DFT results

- bixbyite Y2O3, vacancy–hydrogen defect pair (Va(Y)–H(i)), charge -1, spin 1/2, on the Y site with 6 O at a mean 2.28 Å, about C1 symmetry, nucleus: Y with 6 O at 2.21 to 2.35 Å, 2.34 Å from the atom with the most spin: r2SCAN on HSE06 geometries (remark: this charge is never the stable one; the isotropic part lacks core polarization) isotropic ⁸⁹Y hyperfine coupling a 6.80 MHz, axial ⁸⁹Y hyperfine coupling b (A∥ = a + 2b) 0.18 MHz